First-principles data

DFT (r2SCAN) predicts that ZrCoNiZn (F-43m) has a volume of 13.6 Å³/atom.

hybrid DFT (HSE06) predicts that substitutional Ge on the Sb site (Ge_{Sb}) (site 1 of 2) in SnSb4Te7 (#164) (site fraction 1/12) (remark: doubtful: it includes the strain energy of another functional's geometry) has a substitution energy of 0.32 eV.

DFT-PBEsol predicts that a neutral As vacancy (V_{As}) (site 1 of 6) in InAl3PAs3 (#156) (supercell size: 48 atoms, reference: pure elements) (remark: doubtful) has a defect formation energy of 3.15 eV.

hybrid DFT (HSE06) gives the (11-20) surface of Rb4BeP2 (#166) (film thickness 11.5 Å) an electron affinity of 1.63 eV.

TM gives substitutional Sb on the C site (Sb_{C}) (5-fold site) in rhombohedral Al4C3 (site fraction 1/27) (remark: doubtful: it includes the strain energy of another functional's geometry) a substitution energy of 6.03 eV.

r2SCAN+rVV10 gives Se substituting for Ni in Ba3NiO4 (R-3c) (1 in 4) a net spin moment of the cell of 6 μB and a largest spin moment on one atom of 1.399 μB.

DFT (r2SCAN) gives the (010) surface of V2Ti2O7 (#12) (film thickness 12.8 Å) a density of states within about 0.2 eV of the Fermi level of 0.297 states/eV per atom, a spin polarisation near the Fermi level of 99.99 % and a largest spin moment on one atom of 1.822 μB.

PET-OMAD-S (machine-learned potential) predicts that the (11-20) surface of CaSnN2 (R-3m) (13.2 Å film) has a surface energy of 1.74 J/m2.

hybrid DFT (HSE06) predicts that the neutral B interstitial (B_{i}) in Sr2AuIn7 (#99) (30-atom simulation cell) has a density of states within about 0.4 eV of the Fermi level of 0.256 states/eV per atom.

DFT (r2SCAN) predicts that the (11-20) surface of ZrAuIn (#194) (film thickness 7.2 Å) has a mean distance to the nearest neighbour of 2.832 Å, a distance between the film's outermost nuclei of 5.283 Å and a shortest distance between two atoms of 2.714 Å.

DFT-PBEsol predicts that a neutral U vacancy (V_{U}) in UIr2Si2 (#139) (30-atom simulation cell) has a density of states within about 0.4 eV of the Fermi level of 1.287 states/eV per atom, a spin polarisation near the Fermi level of 13.86 %, a net spin moment of the cell of 3.202 μB and a largest spin moment on one atom of 1.756 μB.

optB86b-vdW predicts that a neutral Ga interstitial in Mg6InGa5 (C2/m) (24-atom cell) has a density of states within about 0.4 eV of the Fermi level of 0.358 states/eV per atom.